First-principles data

r²SCAN+rVV10 predicts that beta′-Mg₉Si₅ has a net moment of 0.00 μB/atom.

hybrid DFT (HSE06) predicts that SbAsTe₃ (C2/m, #12) has a calculated least direct gap of 0.64 eV.

HSE06 with spin-orbit coupling where it matters, at 300 K gives Cu₂ZnSnSe₂S₂ (Fmm2, #42) a density-of-states mass of the holes in HSE06 of 0.72 mₑ.

r²SCAN+rVV10 gives chromium sulfide bromide (CrSBr) (Pmmn, #59) a volume of 22.2 Å³/atom.

hybrid DFT (HSE06) predicts that In₄AsP₃ (P4̄3m, #215) has a calculated least direct gap of 1.08 eV and a calculated band gap with spin-orbit coupling of 1.02 eV.

DFT (r2SCAN) predicts that scandium hafnium nitride (Sc₄HfN₄) (R3̄m, #166) has a density of 5.91 g/cm³, an energy above competing phases of 47 meV/atom, a cohesive energy of 6.53 eV/atom and a states at Fermi level of 0.36 per eV per atom.

hybrid DFT (HSE06) predicts that Al₂GeS (I4̄2d, #122) has a calculated least direct gap of 2.13 eV and a calculated band gap with spin-orbit coupling of 1.76 eV.

r²SCAN+rVV10 predicts that YFeH4 (Cmcm) has a density of 5.11 g/cm³, an energy above competing phases of 46 meV/atom and a cohesive energy of 3.57 eV/atom.

DFT (r2SCAN) gives Ca2YO3 (Immm) a net moment of 0.00 μB/atom.

r²SCAN+rVV10 predicts that Y₂CSe (R3̄m, #166) has a density of 5.57 g/cm³, an energy above competing phases of -50 meV/atom and a cohesive energy of 6.21 eV/atom.

DFT (r2SCAN) predicts that Pr3Si2 (P4/mbm) has an energy of formation of -0.69 eV/atom.

DFT (r2SCAN) gives HfTa3B4 (Pmm2) a net moment of 0.00 μB/atom.

DFT (r2SCAN) gives dysprosium chromium germanide (DyCr₆Ge₆) (Amm2, #38) a bulk modulus of 84 GPa.

r²SCAN+D4 gives Mo2SeS3 (P3m1) a bulk modulus of 54 GPa.

r²SCAN+U predicts that yttrium copper titanium oxide (Y₂₄Cu₇TiO₄₈) (P1, #1) has an energy of formation of -3.21 eV/atom.

r²SCAN with spin-orbit coupling gives magnesium mercury sulfide (MgHg₃S₄) (P4̄3m, #215) a linear coefficient of the conduction edge's spin splitting in r2SCAN of 0.00 eV Å, a share of Rashba's pattern in the conduction edge's spins in r2SCAN of 0.00 % and a valley splitting of the valence edge in r2SCAN of 0.000 meV.

DFT (r2SCAN) gives interstitial H in delafossite YCuO2 (R-3m) a binding energy of one added H atom of -0.75 eV, a volume that one added H atom takes up of 0.6 Å³ and a change of the cell's net moment with one H atom added of 1 μB.

DFT (r2SCAN) gives the (310) surface plane of calcium magnesium gold oxide (Ca₇Mg₄AuO₁₂) (Cm, #8) a surface energy of 0.97 J/m2.

G0W0@r²SCAN, with the vacuum from r²SCAN predicts that the Ruddlesden-Popper barium orthostannate(001) surface (I4/mmm, #139) has an electron affinity by G0W0 at the most stable face of 0.38 eV and an ionisation energy by G0W0 at the most stable face of 5.13 eV.

DFT (r2SCAN) gives α-lithium aluminum hexahydride a net moment of 0.00 μB/atom.

DD-r²SCANH with spin-orbit coupling predicts that sodium zinc phosphide (NaZnP) (P4/nmm, #129) has an excess of the least direct gap over the band gap by DD-r2SCANH of 0.00 eV.

r²SCAN+rVV10 predicts that PdSnSe3 (C2/m) has an energy of formation of -0.37 eV/atom.

r²SCAN+rVV10 predicts that intermetallic ScPt₂In₂ (Pmmn, #59) has a density of 11.10 g/cm³, an energy above competing phases of 20 meV/atom, a cohesive energy of 5.22 eV/atom and a states at Fermi level of 0.46 per eV per atom.

DFT (r2SCAN) predicts that the (131) surface plane of hafnium nickel silicide (Hf₃Ni₂Si₃) (Cmcm, #63) (no spin) has a work function of 4.36 eV.

RPBE predicts that the intermetallic BaPd₃Sn₂(112̄1) surface (P6mm, #183) has an adsorption energy of O by RPBE of -0.13 eV, an adsorption energy of C by RPBE of 3.43 eV and an adsorption energy of C less that of O by RPBE of 3.553 eV.

hybrid DFT (HSE06) gives Zn2SiO4 (I-42d) an energy of formation of -2.15 eV/atom. Experiment gives Zn2SiO4 (R-3) a formation enthalpy of -1636.7 kJ/mol (298 K).

DFT (r2SCAN) gives chalcopyrite BeSnAs₂ (I4̄2d, #122) a holes' distance to the next band at their edge of 0.00 eV.

hybrid DFT (HSE06) gives lanthanum gold oxide (LaAuO₃) (Pbcm, #57) a calculated least direct gap of 3.51 eV.

r²SCAN+rVV10 gives the (001) surface plane of thallium copper telluride (TlCuTe) (P4/nmm, #129) an ionization energy of 3.24 eV.

DFT (r2SCAN) predicts that yttrium dodecaboride (YB₁₂) (Fm3̄m, #225) has an energy of formation of -0.27 eV/atom.

r²SCAN+rVV10 gives the intermetallic Sr₂Sn(210) surface (Pnma, #62) a surface energy of 0.72 J/m2.

DFT (r2SCAN) gives intermetallic RuIn₂ (Fm3̄m, #225) a shear modulus of 36 GPa and a Young's modulus of 98 GPa.